Computed values

Se vacancy with one F atom added, near the a-HfO2/ML-WSe2 interface, d = 1.6 Å from interface 1 into ML WSe2 by HSE06+D3(BJ) (remark: one site in one model; shallow levels aren't counted; includes a wider rearrangement of the stack; its depth differs with its charge) → stable defect charge at EC − EF = 0 in 1L WSe2 -3 e